{"formula": "Ti4SbPN2", "sg": "#187", "xc": "DFT-r2SCAN", "energy of formation [eV/atom]": -1.3}
{"formula": "BaIrP", "sg": "#64", "xc": "DFT-r2SCAN", "energy of formation [eV/atom]": -1.1}
{"formula": "Na5LiNi2(CO3)2(PO4)2", "sg": "Pm", "xc": "r²SCAN+U", "energy of formation [eV/atom]": -2.1}
{"formula": "RbCuUS3", "sg": "#63", "xc": "DFT-r2SCAN", "energy of formation [eV/atom]": -1.5}
{"formula": "Co8RuSe8", "sg": "#225", "xc": "DFT-r2SCAN", "energy of formation [eV/atom]": -0.2}
{"formula": "MoCrB2", "sg": "#119", "xc": "DFT-r2SCAN", "energy of formation [eV/atom]": -0.5}
{"formula": "HfNiGe", "sg": "#62", "xc": "DFT-r2SCAN", "energy of formation [eV/atom]": -0.8}
{"formula": "ScPd6Cu", "sg": "P4/mmm", "xc": "DFT-r2SCAN", "energy of formation [eV/atom]": -0.5}
{"formula": "Hf3Fe2Co7", "sg": "#166", "xc": "DFT-r2SCAN", "energy of formation [eV/atom]": -0.2}
{"formula": "LaMn4Ga8", "sg": "#139", "xc": "DFT-r2SCAN", "energy of formation [eV/atom]": -0.3}
{"formula": "YPSe", "sg": "Pnma", "xc": "DFT-r2SCAN", "energy of formation [eV/atom]": -1.6}
{"formula": "C14H12N2O5S", "sg": "#4", "xc": "r²SCAN+rVV10", "energy of formation [eV/atom]": -0.2}